First-principles data

* Ba$_{2}$Ga$_{4}$Ni$_{5}$ in Fmmm, No. 69: r2SCAN electron occupation of the 4p subshell per gallium atom 2.5, occupied Ga 4p band centre relative to E$_{F}$ -2.82 eV
* Ag$_{2}$Br$_{8}$Ca$_{3}$ in C2/m, No. 12: r2SCAN+rVV10 b-axis hole effective mass 4.2 m_e, hole mass 4° off the bc-plane normal 6.0 m_e, hole effective mass at 4° from the c axis 10 m_e
* Re$_{6}$S$_{11}$Sr$_{2}$ in R$\bar{3}$c, No. 167: r2SCAN VB1–VB2 splitting 0.00 eV
* La$_{2}$O$_{5}$Sn in Pbam, No. 55: r2SCAN minimum tin–oxygen bond distance d$_{min}$ 2.07 Å, minimum lanthanum–oxygen bond distance d$_{min}$ 2.38 Å
* P$_{2}$Rh$_{4}$Y in P4$_{2}$/mnm, No. 136: r2SCAN unscreened Drude plasma frequency ħω_p 4.11 eV, minimum unscreened plasma energy over polarizations 3.28 eV, position of the lowest plasmon resonance 19.20 eV, plasmonic quality factor −ε$_{1}$/ε$_{2}$ at 633 nm 0.20, α$_{s}$ (opaque sample) 38 %, fraction of daylight transmitted by a 10-nm-thick film 21 %
* Ge$_{2}$S$_{5}$Tl$_{2}$ in C2/c, No. 15: r2SCAN+rVV10 electron occupation of the 6s subshell per thallium atom 1.9, centroid of the occupied Tl 6s PDOS (E$_{VBM}$ = 0) -3.77 eV, electron occupation of the 6p subshell per thallium atom 0.9, electron occupation of the 4s subshell per germanium atom 1.2, centroid of the occupied Ge 4s PDOS (E$_{VBM}$ = 0) -10.28 eV, electron occupation of the 4p subshell per germanium atom 2.2
* Ca3Pd7P2 in Cmmm: r2SCAN reflectivity at 450 nm 48 %, reflectivity at 550 nm 55 %, reflectivity at 633 nm 55 %, reflectivity at 650 nm 55 %
* Nb4SiSe8 in R3m: HSE06 calculated energy band gap 0.84 eV